DFT results

## trigonal Al3Ga3N5P [P3m1]
r2SCAN results
density of states within about 0.4 eV of the Fermi level: 0.034 states/eV per atom